First-principles data

[PBEsol] RuIr2Co (Cm) (remark: doubtful): net magnetization = 0.35 μB per atom
[HSE06] rhombohedral scandium gold germanide (Sc4Au3Ge) (R-3m), (10-10) face, 6.8 Å slab: average DOS within approximately ±0.2 eV of the Fermi level = 0.486 states/eV per atom
[PBEsol] tetragonal Hf-Mn-Fe compound Hf5Mn4Fe (P4/mmm): elastic constant C13 = 102.1 GPa, elastic constant C33 = 305.6 GPa, elastic constant C44 = 57.24 GPa, maximum local spin moment = 0.933 μ_B, Poisson's ratio (Voigt–Reuss–Hill average) = 0.314, aggregate compressional wave velocity VP = 4.574 km s⁻¹
[PBEsol] MgHgSe2 (Cm), (010) surface, 6.4 Å film: electron affinity = 4.14 eV
[optB88-vdW] BaSrZn2O4 (Amm2) (remark: doubtful: the cell and its end members may not have kept one structure): E_mix (ref. BaZnO2 and SrZnO2, both Cmcm) = 9.082 meV per atom
[PBEsol] orthorhombic Ti-Ta-Zn compound Ti2Ta2Zn(001) surface (Fmmm), 11.0 Å slab: average DOS within approximately ±0.2 eV of the Fermi level = 1.165 states/eV per atom
[r2SCAN] tetragonal Ga2GeS(110) surface (I-42d), 7.9 Å slab: electron affinity = 3.88 eV
[v2-sregTM] W5GeSi9 (I4mm), Ti substituting for W (site 3 of 5), 20% Ti: average DOS within approximately ±0.4 eV of the Fermi level = 0.213 states/eV per atom
[HSE06] tetragonal scandium zirconium tantalum oxide (ScZrTaO6) (P42nm): theoretical energy gap = 4.96 eV
[HSE06] monoclinic hafnium zirconium titanium oxide (HfZr2TiO8) (C2/m), neutral Zr-site vacancy, 36-atom cell, chemical potentials of the pure elements: E_f = 17.80 eV
[HSE06] rhombohedral AgScRbCsF6 (R3): ΔHf = -3.10 eV per atom
[PET-OMat-S (machine-learned potential)] GaAl3N2As2 (P3m1), neutral As-on-Ga antisite, 32-atom cell, from the pure elements: E_f = 2.08 eV